## PtIrLa<sub>3</sub> (space group C2/m)
optPBE-vdW results
mean density of states in a window of roughly ±0.2 eV centred on E<sub>F</sub>: 0.697 states/eV per atom

## Sr6MgAg (space group I4/mmm)
BLYP results
mean density of states in a window of roughly ±0.2 eV centred on E<sub>F</sub>: 0.879 states/eV per atom